Task: estimate the r²SCAN+rVV10 result for the band of the N-H stretch of hydrogen-bonded NH bonded to two Si (one mode per cell) at the reacting site after the step Ru(chd)(CO)3 → Ru(chd)(CO)2* + CO (chd = 1,3-cyclohexadiene) on (0001) face of beta-Si3N4 carrying 6.0 NH2 sites and 6.0 NH sites per nm² (slab model with a cell area of 1.5 nm²) (remark: such values missed their lab check in r2SCAN+rVV10; the product may have lower forms; rough for a hydrogen-bonded group).
Answer: anharmonic wavenumber (Morse estimate) 3341 cm-1

Task: estimate the r²SCAN+rVV10 result for the band of the O-H stretch of weakly hydrogen-bonded OH bonded to Al and Si (one mode per cell) at the reacting site before the step Al-O-H* + Hf(NMe2)4 → Al-O-Hf(NMe2)3* + HNMe2 (earlier: AlMe3 monomer binds at O-H and loses Me as CH4, then H2O replaces the grafted group's Me with OH, releasing CH4 (twice)) on (101)-oriented alpha-cristobalite SiO2 with 4.9 Q3 Si-OH surface sites per nm² (slab model with a cell area of 1.6 nm²) (remark: such values missed their lab check in r2SCAN+rVV10; rough for a hydrogen-bonded group).
Answer: anharmonic wavenumber (Morse estimate) 3394 cm-1